DFT results

| Crystal | Symmetry | Case | Theory | Remark | Result |
|---|---|---|---|---|---|
| InGa2Al3Sb6 (indium gallium aluminum antimonide) | Pmm2, orthorhombic | - | SCAN | doubtful: it includes the strain energy of another functional's geometry | energy of formation -0.18 eV per atom |
| In3AuSb4 | I-42m | - | r2SCAN meta-GGA | - | lowest optical phonon at the zone centre (negative if imaginary) 37.92 cm⁻¹ |
| C3 Hf1 N3 Nb5 | P3m1, trigonal | - | DFT-LDA | - | density of states within about 0.4 eV of the Fermi level 0.342 states/eV per atom |
| CdPb3S3Se | Pmmm | - | PET-OMAD-S (machine-learned potential) | - | bulk modulus 60 GPa |
| intermetallic TiNi5Al4 | P4/mmm, tetragonal | in the unit cell of ScNi5Al4 | r2SCAN meta-GGA | - | density of states within about 0.2 eV of the Fermi level 0.641 states/eV per atom |
| intermetallic ZrCu5Ga | P4/mmm, tetragonal | - | r2SCAN meta-GGA | - | energy of formation 0.12 eV per atom |
| intermetallic TiIrCo2 | P4/mmm, tetragonal | in the unit cell of TiIrPt2 | r2SCAN meta-GGA | doubtful | mean distance to the nearest neighbour 2.730 Å; mean distance from the Co site to its 12 nearest neighbours 2.752 Å |
| C1 Ge2 | I-4m2, tetragonal | - | HISS | - | volume 14.7 Å³ per atom |